We ran HSE06 on the tungsten cobalt nickel silicide W₂CoNi₂Si₄ in Imm2 and found that its formation energy per atom is 0.0 eV/atom.

We ran MS-PBEl on nickel bismuthide (NiBi) in Cmcm (remark: doubtful: it includes the strain energy of another functional's geometry) and found that its formation energy per atom is 0.1 eV/atom. As measured, NiBi (P63/mmc) has a formation enthalpy of -1.85 kcal/mol (298 K).

We ran PBEsol on Au₄In₅Sn₃ intermetallic in R3m and found that its formation energy per atom is -0.2 eV/atom.

We ran BLYP on the sodium lithium sulfide NaLi₃S₄ in C222 (remark: doubtful: it includes the strain energy of another functional's geometry) and found that its formation energy per atom is -1.0 eV/atom.

When the tantalum rhodium silicide TaRhSi in Pnma is calculated with PET-OMat-S (machine-learned potential), the formation energy per atom is -0.8 eV/atom.

We ran PBEsol+D3 on Al₅P₂AsSb₂ in Imm2 (remark: doubtful: it includes the strain energy of another functional's geometry) and found that its formation energy per atom is -0.3 eV/atom.

When the magnesium cadmium sulfide MgCd₂S₃ in Cmc2₁ is calculated with optPBE-vdW (remark: doubtful: it includes the strain energy of another functional's geometry), the formation energy per atom is -1.0 eV/atom.

We ran SCAN+rVV10 on BaGaAl intermetallic in P-6m2 (remark: doubtful: it includes the strain energy of another functional's geometry) and found that its formation energy per atom is -0.4 eV/atom.